DFT results

| Compound | System | Method | Remark | Arrhenius E$_{des}$ for intact molecular desorption at 400 °C [eV] | log10(k$_{des}$/s⁻¹) for molecular desorption at 250 °C | log10(k$_{des}$/s⁻¹) for molecular desorption at 400 °C |
|---|---|---|---|---|---|---|
| amorphous SiO2 with 4.1 OH per nm² | MoCl5 adsorbed on a full inhibitor layer of (tert-butyl)(dimethylamino)dimethylsilane (bound by SiMe2(tBu)(NMe2) + H* → SiC6H15* + C2H7N; 2.1 per nm²), 1.45 nm² cell | transition-state theory on rev-vdW-DF2//r²SCAN+rVV10 | not checked against measurements; one patch of a glass that a learned potential made; the slab has a lower form; with estimated vibrations | 0.51 | 11.6 | 12.7 |